Computed values

| formula | method | remark | result |
|---|---|---|---|
| BiTeBr/MoTe2 vdW heterojunction | HSE06 with a spin-orbit shift | unreliable, as it has next to no gap | calculated band gap of MoTe2 1.367 eV; calculated band gap of BiTeBr 1.226 eV |
| BiITe/In2Se3-oct vdW heterojunction | HSE06 with a spin-orbit shift | - | calculated band gap of In2Se3-oct 1.504 eV; calculated band gap of BiITe 0.974 eV |
| PbBi2Te4/ZrSeS vdW heterojunction | HSE06 with a spin-orbit shift | - | calculated band gap of ZrSeS 1.376 eV; calculated band gap of PbBi2Te4 0.449 eV |
| BiClTe/phosphorene vdW heterojunction | HSE06 with a spin-orbit shift | - | calculated band gap of phosphorene 1.554 eV; calculated band gap of BiClTe 1.337 eV |
| Bi2Te2S/PtSeS vdW heterojunction | HSE06 with a spin-orbit shift | - | calculated band gap of PtSeS 2.111 eV; calculated band gap of Bi2Te2S 0.576 eV |
| PtSe2/BiClTe vdW heterojunction | HSE06 with a spin-orbit shift | - | calculated band gap of BiClTe 1.337 eV; calculated band gap of PtSe2 1.741 eV |
| PbFI/Bi2Te3 vdW heterojunction | HSE06 with a spin-orbit shift | - | calculated band gap of Bi2Te3 0.439 eV; calculated band gap of PbFI 2.692 eV |
| Bi2Se3/GeI2 vdW heterojunction | HSE06 with a spin-orbit shift | - | calculated band gap of GeI2 2.665 eV; calculated band gap of Bi2Se3 0.792 eV |
| BiOI/HfNI vdW heterojunction | HSE06 with a spin-orbit shift | unreliable, as it has next to no gap | calculated band gap of HfNI 1.367 eV; calculated band gap of BiOI 1.938 eV |
| MoxW1−xTe2 (x = 0.5)/BiOI vdW heterojunction | HSE06 with a spin-orbit shift | unreliable, as it has next to no gap | calculated band gap of BiOI 1.938 eV; calculated band gap of Mo0.5W0.5Te2 1.286 eV |
| BiTeI/BiTeCl vdW heterojunction | HSE06 with a spin-orbit shift | - | calculated band gap of BiTeCl 1.337 eV; calculated band gap of BiTeI 0.974 eV |